Simulation summary

1. clean Ru(0001), surface Ru atom (bonded to H and 9 Ru; level with the adsorbate-free surface's top heavy atom; one of 2 alike) beside reacted SiH2 (split into SiH (on Ru) and H (on Ru)), coverage = 0.99/nm2: r2SCAN ΔSCF on r2SCAN+rVV10 geometries (remark: its lab check passed, but had no case like this; other products may be lower) Ru 3d5/2 core-level binding energy (CLBE, Fermi-level reference, aligned to one measured peak) 279.68 eV, Ru 3d5/2 relative binding energy (substrate line set to zero) -0.32 eV, initial-state contribution to the substrate-referenced ruthenium 3d5/2 binding-energy shift -0.24 eV, screening component of the substrate-referenced ruthenium 3d5/2 binding-energy shift -0.08 eV